Computed values

r2SCAN+rVV10 gives one Ta atom on a free-standing octahedral (1T) PtS2 monolayer missing one S atom from its upper face (remark: this method missed its lab check; a lower state that displaces an atom of the sheet isn't counted; a site away from the opening is lower) a −ΔE_ads at the most stable site, relative to the free atom of 8.06 eV and an energy relative to bulk Ta at its deepest site of 0.24 eV.

RPBE on rescaled r2SCAN geometries gives the Si-H pair (Si on Al's site and interstitial H) in Al [Fm-3m] (108-site supercell, 3.29 Å apart, sharing 3 host neighbours, H beside 6 Al) (remark: not checked against measurements; takes r2SCAN's k-mesh correction, which is too large for this functional) a pair binding energy (positive when binding is favorable) of -0.131 eV.

r2SCAN+rVV10 predicts that single Y atom on suspended monolayer h-BN with a six-atom nanopore (one ring missing) (remark: this method missed its lab check) has a −ΔE_ads at the most stable site, relative to the free atom of 8.52 eV, an energy relative to bulk Y at its deepest site of -4.19 eV and an energy change from an adatom on the pristine sheet to the most stable site of -7.91 eV.

rev-vdW-DF2 on r2SCAN+rVV10 geometries gives Nb adatom on free-standing 1H-MoS2 monolayer with a θ = 21.8° 5-7 tilt GB featuring Mo-Mo bonds (remark: the same calculation in r2SCAN+rVV10 missed its lab check) a −ΔE_ads at the most stable site, relative to the free atom of 6.93 eV, a transition-state energy for penetration relative to the free atom of -5.86 eV, an energy change from an adatom on the pristine sheet to the most stable site of -3.96 eV and a relative energy of the pass-through transition state (zero: adatom on pristine sheet) of -2.89 eV.